Within HSE06, an Ir atom occupying a Ge lattice site in rutile GeO2 (space group P4_2/mnm, tetragonal) (charge 0, spin 1/2, about D2h symmetry, nucleus: Ge with 6 O at 1.88 to 1.91 Å, 3.44 Å from the atom with the most spin, mean of 4 alike) (remark: the isotropic part lacks core polarization) is found to have a ⁷³Ge hyperfine principal value A_1 (ordered by increasing magnitude) of 0.80 MHz, a principal HFCC A(⁷³Ge), intermediate in magnitude of 0.89 MHz and a largest-magnitude principal value of the ⁷³Ge hyperfine tensor of 0.96 MHz.
Within PBEsol, m-ZrO2 (P21/c) with 1.56% N and 1.56% Cl on the anion sublattice (Zr32O62NCl cell at its equilibrium lattice parameters) (remark: not checked against measurements) is found to have a shortest cell edge in the pseudocubic setting of 5.140 Å, a middle pseudocubic lattice parameter of 5.238 Å and a largest pseudocubic lattice parameter of 5.282 Å.
Ge-Ge bond breaking by HF in aqueous germanium etching (cluster model Ge(GeH3)(OH)2-GeH3) (6 extra explicit H2O, [etchant] = 1 M, associative pathway) was studied in LC-ωPBE-D3(BJ)/SMD//B3LYP-D4 (remark: this method missed its lab check; ωB97M-V's barriers for Ge and SiGe are far above those from measured etch rates), where its free energy of activation ΔG_act (25 °C, max. rise from reactants or any prior minimum) equals 147.0 kJ/mol and its log10 of the per-bond transition state theory rate in s⁻¹ at 25 °C in 1 M etchant equals -13.0.
Within PBEsol (partly with r²SCAN force constants) + T-matrix and Boltzmann transport, a Mn atom occupying an Al lattice site in AlSb (space group F-43m, cubic) (1 × 10^20 defects per cm^3, each with charge -1 and 5 unpaired electrons, no phonon scattering by free carriers) (remark: the same calculation in r2SCAN missed its lab check on dopants that give free carriers; leaves out scattering by the defect's spin or reorientation) is found to have a lattice thermal conductivity κ_L at 300 K in the mass-only approximation for defect scattering of 37.8 W m-1 K-1.